DFT results

Ga4Pd3Sr2Zn (#115) was studied in HSE06, where its computed band gap equals 0.00 eV. Within r²SCAN, AgInLaMg (#216) is found to have a computed band gap of 0.00 eV. Within HSE06, the (110) face of CuInRhZr (#216) (4.5 Å thick layer) is found to have a computed band gap of 0.00 eV. ZrNiBi (F-43m) was studied in HSE06, where its computed band gap equals 0.00 eV. AuPdSn2Sr (#129) was studied in rMS-RPBEl, where its computed band gap equals 0.00 eV. Within PBEsol, the (100) face of AlCu3Pt4 (#12) (7.9 Å thick layer) is found to have a computed band gap of 0.00 eV. HfMoO8V2 (#35) was studied in LDA, where its computed band gap equals 0.00 eV. The (010) face of AlNi2Pt3 (#65) (11.6 Å thick layer) was studied in HSE06, where its computed band gap equals 0.00 eV. Within WC, the (001) surface of BaSn2O3 (Imma) (15.4 Å film) is found to have a computed band gap of 0.93 eV. Within LDA, the (010) face of BiMoTi4 (#12) (5.1 Å thick layer) is found to have a computed band gap of 0.00 eV. The (101) face of In3Sc2Sr (#123) (10.4 Å thick layer) was studied in HSE06, where its computed band gap equals 0.00 eV. The (001) face of AlO4Sr2 (#139) (18.7 Å thick layer) was studied in HISS, where its computed band gap equals 0.00 eV. Br5Fr2Na3 (#12) was studied in rMS-RPBEl, where its computed band gap equals 4.66 eV. BiCs6SbTe6 (#160) was studied in HSE06, where its computed band gap equals 1.82 eV. LT-GePtTi was studied in PBEsol, where its computed band gap equals 0.89 eV. The (111) face of H6Mg2Ru (#225) (3.8 Å thick layer) was studied in vdW-DF-C09, where its computed band gap equals 3.45 eV. SeTi (#67) was studied in HLE17, where its computed band gap equals 0.00 eV. Within HSE06, the (010) surface of Au3In5Sb (Imm2) (7.0 Å film) is found to have a computed band gap of 0.00 eV. Within PBEsol, the (100) face of perovskite CrInO3 (8.0 Å thick layer) (remark: not the ground state) is found to have a computed band gap of 0.00 eV. Within HSE06, CoCu2Pt2 (#160) is found to have a computed band gap of 0.00 eV. Within N12, CrMo4Nb (#10) is found to have a computed band gap of 0.00 eV. Within HSE06+D3(BJ), InSbTe3 (#62) is found to have a computed band gap of 0.89 eV. AgCuIn2Se2Te2 (#5) was studied in HSE12, where its computed band gap equals 1.12 eV. BiSbSi2O7 (C2) was studied in PBEsol, where its computed band gap equals 2.09 eV.